With r2SCAN, we obtain for an O atom (neighbours Ga at 1.82 Å (which has 4 O), Zn at 1.94 Å (4 O), In at 2.13 Å (4 O); 2.93 Å from the defect) at an O vacancy holding one H (charge -1; as H on metal; the missing O was bonded to 1 In and 2 Ga; nearest metals Ga at 1.6 Å, In at 2.1 Å, Ga at 2.5 Å, Zn at 3.4 Å and In at 3.5 Å) in low-density a-InGaZnO<sub>4</sub> (ρ = 5.53 g/cm³) (remark: not checked against measurements; a learned potential made the glass; metals trap two of the electrons, and in HSE06 such forms are almost never as stable as charge +1; includes a lasting rearrangement of the glass; without the cell's charged background, about 0.2 eV higher per unit of positive charge; with the core hole its sign may differ) an O 1s BE shift (initial state only) vs. mean O BE of the defect-free film of -0.02 eV and a defect-induced initial-state shift in the O 1s binding energy of the same atom of -1.17 eV.